Calculated properties

Crystal & Space group & Method & Calculated lowest direct G₀W₀ quasiparticle gap including SOC [eV] & Calculated energy of the minimum direct gap above Eg in G₀W₀ with SO coupling [eV] \\
\hline
TlTaW2Te6 & P-62m & G₀W₀@r²SCAN (with r²SCAN's spin-orbit coupling added) & 0.69 & 0.00 \\
CaMgSe2 & R-3m & G₀W₀@r²SCAN (with r²SCAN's spin-orbit coupling added) & 4.41 & 0.16 \\
Cs3Bi2V3O12 & Cc & G₀W₀@r²SCAN (with r²SCAN's spin-orbit coupling added) & 4.79 & 0.00 \\
Pb2CdGeTe4 & #166 & G₀W₀@r²SCAN (with r²SCAN's spin-orbit coupling added) & 0.75 & 0.26 \\
TlLaO3 & #185 & G₀W₀@r²SCAN (with r²SCAN's spin-orbit coupling added) & 2.66 & 0.08 \\
Sn2OF2 & C2/m & G₀W₀@r²SCAN (with r²SCAN's spin-orbit coupling added) & 4.79 & 0.17 \\
Na2GeS3 & P21/c & G₀W₀@r²SCAN (with r²SCAN's spin-orbit coupling added) & 4.46 & 0.00 \\
AlN & Fm-3m & G₀W₀@r²SCAN & 8.05 & 1.13 \\
Ba2VN3 & Cmce & G₀W₀@r²SCAN (with r²SCAN's spin-orbit coupling added) & 2.57 & 0.00 \\
lead(II) perrhenate & #147 & G₀W₀@r²SCAN (with r²SCAN's spin-orbit coupling added) & 6.05 & 0.11 \\
Si3Te5S & #14 & G₀W₀@r²SCAN (with r²SCAN's spin-orbit coupling added) & 2.18 & 0.00 \\
AgScS2 & #164 & G₀W₀@r²SCAN (with r²SCAN's spin-orbit coupling added) & 2.37 & 0.32 \\
BaCd2Sb2 & #62 & G₀W₀@r²SCAN (with r²SCAN's spin-orbit coupling added) & 0.75 & 0.19 \\
Ge2TeSe & #166 & G₀W₀@r²SCAN (with r²SCAN's spin-orbit coupling added) & 0.41 & 0.00 \\
NaIn3Cl4 & #160 & G₀W₀@r²SCAN (with r²SCAN's spin-orbit coupling added) & 2.83 & 0.15 \\
Ga2SbP & #122 & G₀W₀@r²SCAN (with r²SCAN's spin-orbit coupling added) & 1.54 & 0.00 \\
BaAg2SiTe4 & I-42m & G₀W₀@r²SCAN (with r²SCAN's spin-orbit coupling added) & 0.92 & 0.00 \\
MgNb2O4 & #160 & G₀W₀@r²SCAN (with r²SCAN's spin-orbit coupling added) & 1.18 & 0.00 \\
ZnGa2GeN4 & #26 & G₀W₀@r²SCAN (with r²SCAN's spin-orbit coupling added) & 3.29 & 0.00 \\
LiSbSe2 & #227 & G₀W₀@r²SCAN (with r²SCAN's spin-orbit coupling added) & 1.78 & 0.19 \\
hafnium zirconate & #51 & G₀W₀@r²SCAN (with r²SCAN's spin-orbit coupling added) & 6.38 & 0.00 \\
BePt2S3 & #119 & G₀W₀@r²SCAN (with r²SCAN's spin-orbit coupling added) & 1.97 & 0.29 \\
AgScSe2 & R3m & G₀W₀@r²SCAN (with r²SCAN's spin-orbit coupling added) & 2.59 & 0.69 \\
Ca5(BO3)3F & #8 & G₀W₀@r²SCAN & 7.32 & 0.00 \\